Calculated properties

non-crystalline Al0.46Ba0.2Mg0.19Si0.15O1.073N0.204 was studied in r2SCAN with HSE06's shift (remark: a learned potential made the glass), where its theoretical Tauc gap equals 4.60 eV and its refractive index at 633 nm equals 1.753. a-Hf0.92Zr0.08O1.15N0.57 was studied in r2SCAN+rVV10 (remark: a learned potential made the glass), where its density equals 9.546 g/cm³, its Young's modulus equals 163 GPa, its mean coordination of the cations equals 6.07, its mean bond length equals 2.129 Å and its formation energy equals -3.02 eV/atom. Within r²SCAN, non-crystalline 69.5Ta2O5–30.5TiO2 (mol%) (remark: a learned potential made the glass) is found to have a static dielectric constant of 19.6. Within r2SCAN+rVV10, non-crystalline 79SnO2–21ZrO2 (mol%) (remark: a learned potential made the glass) is found to have a density of 6.411 g/cm³, a Young's modulus of 141 GPa, a mean coordination of the cations of 6.10, a mean bond length of 2.088 Å and a formation energy of -2.15 eV/atom. Within HSE, non-crystalline Ge37Si13Se31Te19 (remark: a learned potential made the glass) is found to have a theoretical gap without tail states of 1.69 eV. Within r²SCAN, non-crystalline Ge37As17Se46 (remark: a learned potential made the glass) is found to have a static dielectric constant of 14.2. Within r²SCAN, non-crystalline 29.2In2O3–38ZnO–16.8Al2O3–16.1SnO2 (mol%) (remark: a learned potential made the glass) is found to have a static dielectric constant of 12.9. amorphous Si62Zr22Ca16 oxynitride with 55% N was studied in r2SCAN with HSE06's shift (remark: a learned potential made the glass), where its theoretical Tauc gap equals 3.77 eV and its refractive index at 633 nm equals 2.033. non-crystalline Si33H30N29C8 (ρ = 2.342 g/cm³) was studied in r2SCAN with HSE06's shift (remark: a learned potential made the glass; this method failed a lab check: refractive index), where its refractive index at 633 nm equals 1.998. non-crystalline 83Y2O3–17Sc2O3 (mol%) was studied in r2SCAN+rVV10 (remark: a learned potential made the glass), where its density equals 4.923 g/cm³, its Young's modulus equals 114 GPa, its mean coordination of the cations equals 6.07, its mean bond length equals 2.256 Å and its formation energy equals -3.80 eV/atom. Within r2SCAN with HSE06's shift, non-crystalline As10Se61Te29 (remark: a learned potential made the glass) is found to have a refractive index at 1550 nm of 3.691. Within r2SCAN with HSE06's shift, non-crystalline As31Sb7Ge5Se57 (remark: a learned potential made the glass; this method failed a lab check: Tauc gap, between like materials) is found to have a theoretical Tauc gap of 1.55 eV.